{"compound": "VCs3Se4", "space_group": "I-43m", "method": "DFT-r2SCAN", "maximum n-type power factor along the best axis at 600 K (τ = 10 fs) [μW/(cm K²)]": 17.8, "p-type PF_max (best axis, 600 K, τ = 10 fs) [μW/(cm K²)]": 13.2, "electron conductivity effective mass at n = 10²¹ cm⁻³ and 600 K [mₑ]": 2.27, "hole conductivity effective mass at p = 10²¹ cm⁻³ and 600 K [mₑ]": 4.51, "n-type Fermi surface complexity factor N_v*K* (10²¹ cm⁻³, 600 K)": 0.8, "hole complexity factor at 600 K and p = 10²¹ cm⁻³": 0.5}
{"compound": "antifluorite K2Se", "space_group": "Fm-3m", "system": "temperature: 600, doping: 21", "method": "DFT-r2SCAN", "maximum n-type power factor along the best axis at 600 K (τ = 10 fs) [μW/(cm K²)]": 6.7, "hole conductivity effective mass at p = 10²¹ cm⁻³ and 600 K [mₑ]": 33.28, "hole complexity factor at 600 K and p = 10²¹ cm⁻³": 0.1, "p-type PF_max (best axis, 600 K, τ = 10 fs) [μW/(cm K²)]": 6.2}
{"compound": "TiAg3TlSe4", "space_group": "P-43m", "method": "DFT-r2SCAN", "maximum n-type power factor along the best axis at 600 K (τ = 10 fs) [μW/(cm K²)]": 25.7, "p-type PF_max (best axis, 600 K, τ = 10 fs) [μW/(cm K²)]": 41.0, "electron conductivity effective mass at n = 10²¹ cm⁻³ and 600 K [mₑ]": 1.74, "hole conductivity effective mass at p = 10²¹ cm⁻³ and 600 K [mₑ]": 0.97, "n-type Fermi surface complexity factor N_v*K* (10²¹ cm⁻³, 600 K)": 1.4, "hole complexity factor at 600 K and p = 10²¹ cm⁻³": 3.1}
{"compound": "CuCl (copper(I) chloride)", "space_group": "I4_1/amd", "system": "temperature: 600, doping: 21", "method": "DFT-r2SCAN", "maximum n-type power factor along the best axis at 600 K (τ = 10 fs) [μW/(cm K²)]": 7.0, "hole conductivity effective mass at p = 10²¹ cm⁻³ and 600 K [mₑ]": 9.27, "hole complexity factor at 600 K and p = 10²¹ cm⁻³": 0.6, "p-type PF_max (best axis, 600 K, τ = 10 fs) [μW/(cm K²)]": 18.8}